We ran r2SCAN meta-GGA on SrCaAuSi3 (Fmmm) and found that its length of lattice vector a is 8.294 Å, its lattice parameter b is 9.061 Å and its unit cell dimension c is 14.34 Å.
We ran r2SCAN meta-GGA on YAgAl (P-62m) and found that its length of lattice vector a is 7.236 Å, its unit cell dimension c is 4.216 Å, its crystal density is 5.830 g/cm^3, its mean nearest-neighbour distance is 2.836 Å and its mean separation ⟨d⟩ between silver and its 9 closest neighbors is 2.913 Å.